Task: estimate the r²SCAN result for Cu1 Ga1 Hg2 S1 Te3 (Cm, monoclinic) (+1.2% (001) biaxial strain).
Answer: lowest Γ-point phonon frequency excluding acoustic modes (imaginary reported as negative) 32.03 cm⁻¹

Q: What does r²SCAN give for hexagonal Mn3Ge (-1.2% (11-20) biaxial strain) (remark: without LO-TO splitting)?
A: The maximum zone-center phonon frequency (no LO-TO splitting) is 282 cm⁻¹.

Q: What does PBEsol give for the cadmium zinc oxide CdZn3O4 (R-3m, rhombohedral)?
A: The average electron effective mass is 0.16 m0.

Task: estimate the LDA result for intermetallic LiHfRhSn (F-43m, cubic).
Answer: average electron effective mass 2.84 m0